Computed values

[OFR2] Y3WHf3N8 (R-3m) (remark: doubtful: it includes the strain energy of another functional's geometry): formation energy = -1.73 eV per atom
[HSE06] RhNiCu4 (P4/mmm) (remark: doubtful: it includes the strain energy of another functional's geometry): formation energy = 0.09 eV per atom
[r2SCAN+D3(BJ)-ATM] Ta2Te3 (C2/m), atomically thin sheet, 1 layer (remark: doubtful: it includes the strain energy of another functional's geometry): formation energy = -0.34 eV per atom
[r²SCAN] Y2Ni4GeAs3 (P-4m2) (remark: doubtful: it includes the strain energy of another functional's geometry): formation energy = -0.85 eV per atom